DFT results

At the G0W0 with spin-orbit coupling level, monoclinic BiRuTe (bismuth ruthenium telluride) (space group No. 14) shows a theoretical band gap of 0.70 eV. At the RPBE level, the (201) surface of Fe2CoB2 (space group P4/mbm) shows an adsorption energy of H by RPBE of -0.334 eV, an adsorption energy of CO by RPBE of -1.28 eV and an adsorption energy of H less that of CO by RPBE of 0.95 eV. According to r²SCAN, the (0001) surface of YWN2 (space group P63/mmc) has a work function of 3.20 eV. According to r²SCAN+rVV10, triclinic Cs₂PbO₂ (cesium lead oxide) (space group No. 2) has a volume of 27.6 Å³ per atom. According to RPBE, the (010) surface plane of orthorhombic Sr₂Ga₃ intermetallic (space group No. 63) (remark: on (010), next to Ga and Sr) has an energy of H2's fragments side by side in RPBE of -0.30 eV. At the r²SCAN level, PdAuSn2 (space group P-3m1) shows a volume of 21.3 Å³ per atom. At the r²SCAN level, the (111) surface plane of cubic Ta₃CoAl₂C (tantalum cobalt aluminum carbide) (space group No. 227) (remark: on the Ta side of (111), with the saddle 0.69 eV below the gas) shows a barrier to splitting gaseous NH3 in r2SCAN of 0.00 eV. At the r²SCAN level, tetragonal N₁₁Si₆Y₃ (space group No. 100) (anion: N) shows an energy of hydrolysis to NH3 of -2.09 eV per H₂O.